With r2SCAN + SOC, we obtain for positive charge carriers (holes) in trigonal KInBr3 in P-3 a Seebeck coefficient at 900 K (doping 1e+18 per cm³) of 718 μV/K, a Seebeck coefficient at 900 K (doping 1e+19 per cm³) of 520 μV/K, a Seebeck coefficient at 900 K (doping 1e+20 per cm³) of 321 μV/K and a Seebeck coefficient at 900 K (doping 1e+21 per cm³) of 117 μV/K.
Calculations on conduction electrons in tetragonal Ti2ReB2 in P4/mbm with r2SCAN + SOC (remark: The undoped crystal's own electrons and holes change the coefficient by 10 μV/K or more up to 10²¹ per cm³ at 300 K, up to 10²¹ at 600 K and up to 10²¹ at 900 K, and the second set's often at heavier doping and lower temperature too. Those values, of which some even have their sign reversed, hang on the overlap, and on giving electrons and holes the same relaxation time. r2SCAN can close a real gap. HSE06 gives these bands no gap) yield a Seebeck coefficient at 900 K (doping 1e+18 per cm³) of 11 μV/K, a Seebeck coefficient at 900 K (doping 1e+19 per cm³) of 11 μV/K, a Seebeck coefficient at 900 K (doping 1e+20 per cm³) of 10 μV/K and a Seebeck coefficient at 900 K (doping 1e+21 per cm³) of 9 μV/K.
With HSE06 + SOC, we obtain for conduction electrons in CrB-type NbB in Cmcm a Seebeck coefficient at 900 K (doping 1e+18 per cm³) of -29 μV/K, a Seebeck coefficient at 900 K (doping 1e+19 per cm³) of -29 μV/K, a Seebeck coefficient at 900 K (doping 1e+20 per cm³) of -28 μV/K and a Seebeck coefficient at 900 K (doping 1e+21 per cm³) of -26 μV/K.
With r2SCAN + SOC, we obtain for positive charge carriers (holes) in trigonal GaAlN2 in P3m1 a Seebeck coefficient at 900 K (doping 1e+18 per cm³) of 787 μV/K, a Seebeck coefficient at 900 K (doping 1e+19 per cm³) of 589 μV/K, a Seebeck coefficient at 900 K (doping 1e+20 per cm³) of 392 μV/K and a Seebeck coefficient at 900 K (doping 1e+21 per cm³) of 204 μV/K.
Calculations on positive charge carriers (holes) in sulvanite Cu3NbTe4 in P-43m with r2SCAN + SOC (remark: The undoped crystal's own electrons and holes change the coefficient by 10 μV/K or more up to 10¹⁸ per cm³ at 900 K, and the second set's often at heavier doping and lower temperature too. Those values hang on the gap, and on giving electrons and holes the same relaxation time. r2SCAN usually makes a gap too narrow. HSE06 gives these bands a gap of 1.41 eV) yield a Seebeck coefficient at 900 K (doping 1e+18 per cm³) of 535 μV/K, a Seebeck coefficient at 900 K (doping 1e+19 per cm³) of 441 μV/K, a Seebeck coefficient at 900 K (doping 1e+20 per cm³) of 255 μV/K and a Seebeck coefficient at 900 K (doping 1e+21 per cm³) of 118 μV/K.
Calculations on conduction electrons in tetragonal Ba3In2O5Se in P4/mmm with HSE06 + SOC yield a Seebeck coefficient at 900 K (doping 1e+18 per cm³) of -452 μV/K, a Seebeck coefficient at 900 K (doping 1e+19 per cm³) of -258 μV/K and a Seebeck coefficient at 900 K (doping 1e+20 per cm³) of -98 μV/K.
With r2SCAN + SOC, we obtain for positive charge carriers (holes) in monoclinic SnH5C2PO3 in Cc a Seebeck coefficient at 900 K (doping 1e+18 per cm³) of 819 μV/K, a Seebeck coefficient at 900 K (doping 1e+19 per cm³) of 621 μV/K, a Seebeck coefficient at 900 K (doping 1e+20 per cm³) of 422 μV/K and a Seebeck coefficient at 900 K (doping 1e+21 per cm³) of 221 μV/K.
With r2SCAN + SOC, we obtain for positive charge carriers (holes) in alphaII-VO(PO4) a Seebeck coefficient at 900 K (doping 1e+18 per cm³) of 766 μV/K, a Seebeck coefficient at 900 K (doping 1e+19 per cm³) of 568 μV/K, a Seebeck coefficient at 900 K (doping 1e+20 per cm³) of 371 μV/K and a Seebeck coefficient at 900 K (doping 1e+21 per cm³) of 187 μV/K.
Calculations on conduction electrons in orthorhombic BiInS3 in Pnma with r2SCAN + SOC yield a Seebeck coefficient at 900 K (doping 1e+18 per cm³) of -580 μV/K, a Seebeck coefficient at 900 K (doping 1e+19 per cm³) of -384 μV/K, a Seebeck coefficient at 900 K (doping 1e+20 per cm³) of -197 μV/K and a Seebeck coefficient at 900 K (doping 1e+21 per cm³) of -65 μV/K.
Calculations on holes in TlSmS2 in R-3m with HSE06 yield a Seebeck coefficient at 900 K (doping 1e+18 per cm³) of 508 μV/K, a Seebeck coefficient at 900 K (doping 1e+19 per cm³) of 313 μV/K and a Seebeck coefficient at 900 K (doping 1e+20 per cm³) of 140 μV/K.
Calculations on positive charge carriers (holes) in zinc-blende InN with HSE06 + SOC yield a Seebeck coefficient at 900 K (doping 1e+18 per cm³) of -138 μV/K, a Seebeck coefficient at 900 K (doping 1e+19 per cm³) of 361 μV/K, a Seebeck coefficient at 900 K (doping 1e+20 per cm³) of 357 μV/K and a Seebeck coefficient at 900 K (doping 1e+21 per cm³) of 175 μV/K.
With HSE06 + SOC, we obtain for holes in Ag2Zn3F8 in C2/m (remark: The holes are so heavy that they may hop rather than move in bands, which the calculation assumes) a Seebeck coefficient at 900 K (doping 1e+18 per cm³) of 854 μV/K, a Seebeck coefficient at 900 K (doping 1e+19 per cm³) of 656 μV/K, a Seebeck coefficient at 900 K (doping 1e+20 per cm³) of 457 μV/K and a Seebeck coefficient at 900 K (doping 1e+21 per cm³) of 258 μV/K.
With r2SCAN + SOC, we obtain for conduction electrons in monoclinic Ga2TiO5 in P2_1 a Seebeck coefficient at 900 K (doping 1e+18 per cm³) of -756 μV/K, a Seebeck coefficient at 900 K (doping 1e+19 per cm³) of -558 μV/K, a Seebeck coefficient at 900 K (doping 1e+20 per cm³) of -360 μV/K and a Seebeck coefficient at 900 K (doping 1e+21 per cm³) of -169 μV/K.
With HSE06 + SOC, we obtain for positive charge carriers (holes) in chalcopyrite CdSiSb2 a Seebeck coefficient at 900 K (doping 1e+18 per cm³) of 526 μV/K, a Seebeck coefficient at 900 K (doping 1e+19 per cm³) of 357 μV/K, a Seebeck coefficient at 900 K (doping 1e+20 per cm³) of 191 μV/K and a Seebeck coefficient at 900 K (doping 1e+21 per cm³) of 82 μV/K.
Calculations on conduction electrons in monoclinic SrBiBS4 in C2/m with HSE06 + SOC yield a Seebeck coefficient at 900 K (doping 1e+18 per cm³) of -723 μV/K, a Seebeck coefficient at 900 K (doping 1e+19 per cm³) of -525 μV/K, a Seebeck coefficient at 900 K (doping 1e+20 per cm³) of -327 μV/K and a Seebeck coefficient at 900 K (doping 1e+21 per cm³) of -136 μV/K.
Calculations on conduction electrons in CdI2-type HfTe2 with r2SCAN + SOC (remark: The undoped crystal's own electrons and holes change the coefficient by 10 μV/K or more up to 10²¹ per cm³ at 300 K, up to 10²¹ at 600 K and up to 10²¹ at 900 K, and the second set's often at heavier doping and lower temperature too. Those values hang on the overlap, and on giving electrons and holes the same relaxation time. r2SCAN can close a real gap. HSE06 gives these bands no gap) yield a Seebeck coefficient at 900 K (doping 1e+18 per cm³) of -43 μV/K, a Seebeck coefficient at 900 K (doping 1e+19 per cm³) of -44 μV/K, a Seebeck coefficient at 900 K (doping 1e+20 per cm³) of -49 μV/K and a Seebeck coefficient at 900 K (doping 1e+21 per cm³) of -67 μV/K.